We ran r2SCAN+rVV10 on a free-standing (111) film of 8 cation layers cut from monoclinic (P21/c) HfO2 (with 4 × (O replaced by 2 F) on each face per 49 Å² cell) (remark: not checked against measurements) and found that its mean bond length of F bound to 3 cations (inside the film) is 2.26 Å and its mean Bader charge of F bound to 3 cations (inside the film) is -0.79 e.
We ran r2SCAN+rVV10 on a free-standing (101) slab of tetragonal (P42/nmc) ZrO2 with 5 cation layers (indexed on a 3.6 × 3.6 × 5.2 Å cell, with 4 × (O replaced by 2 F) on each face per 45 Å² cell) (remark: not checked against measurements; it may have no barrier to the lower form; only metastable) and found that its mean bond length of F bound to 3 cations (inside the film) is 2.22 Å and its mean Bader charge of F bound to 3 cations (inside the film) is -0.80 e.
We ran r2SCAN+rVV10 on a slab model of the orthorhombic Pca21 Hf0.5Zr0.5O2 (011) surface (free-standing, 8 cation layers) (polar axis c, Hf and Zr in alternate planes, with 3 × (O replaced by 2 F) on each face per 37 Å² cell) (remark: not checked against measurements) and found that its mean bond length of F bound to 3 cations (inside the film) is 2.25 Å and its mean Bader charge of F bound to 3 cations (inside the film) is -0.81 e.
When a wurtzite ZnO (0001) slab model (space group P63mc, 6 cation layers, no substrate) (2×2 cell, with 2 × (F⁻ added on the positive face and H⁺ added on the negative face) per 36 Å² cell) is calculated with r2SCAN+rVV10 (remark: not checked against measurements), the average M–F_3c bond length on the positive polar face is 2.15 angstrom, the average Bader charge of F_3c on the P+ surface is -0.77 e, the average M–O_4c bond length on the positive polar face is 1.98 angstrom and the average Bader charge of O_4c on the P+ surface is -1.25 e.